crystal  method  shortest bond from adsorbate Al to surface Co [Å]  shortest bond from adsorbate Al to surface Al [Å]  shortest bond from adsorbate H to surface Co [Å]  Al-N bond length within the adsorbate [Å]  longest C-N bond length within the adsorbate [Å]  longest Al-H bond length within the adsorbate [Å]
AlH3(N(CH3)3) on CoAl(110), mixed Al/Co termination  rev-vdW-DF2  2.41  2.79  1.54  2.10  1.49  1.92